Computed values

| Formula | Symmetry | Theory | net magnetic moment μ [Bohr magnetons per atom] |
|---|---|---|---|
| hexagonal FePdNi | P-6m2 | DFT-r2SCAN | 1.34 |
| tetragonal CoPd<sub>2</sub>Ni<sub>2</sub> | I4mm | DFT-r2SCAN | 0.83 |